Formula  Space group  Functional  Remark  Lattice parameter c [angstrom]
SnCuO2  P4mm  PBE+D3(BJ)  doubtful  4.089